Computed values

Crystal; Symmetry; Case; Theory; Result; experimental value
CaMg2Sn2; P-3m1; -; G₀W₀@r²SCAN; "lifetime of electrons at 2 eV by G0W0 9.0 fs; inelastic mean free path of electrons at 2 eV by G0W0 5.8 nm; inelastic mean free path of electrons at 5 eV by G0W0 1.0 nm; lifetime of holes at 2 eV by G0W0 1.9 fs; inelastic mean free path of holes at 2 eV by G0W0 1.2 nm"; -
Ti4TaN4; I4/m, tetragonal; (3 1 0)-oriented surface; r²SCAN; surface energy 1.79 J/m²; -
CuSiBO4; I-4, tetragonal; -; r²SCAN+U; calculated least direct gap 3.11 eV; -
AgPbF3; Pnma, orthorhombic; (0 1 0)-oriented surface; r²SCAN+rVV10; surface energy 0.25 J/m²; -
CrNbO4; C2/m; (010) surface; r²SCAN+U; surface energy 1.06 J/m²; -
MnSe; P63/mmc; (10-10) surface; r²SCAN; surface energy 0.51 J/m²; -
Ni2O3; P2/m; -; r²SCAN+U; formation energy -0.92 eV per atom; Ni2O3 (phase not stated): formation enthalpy -489.5 kJ/mol
HfCuSi; I4/mmm; (110) surface; r²SCAN; surface energy 1.97 J/m²; -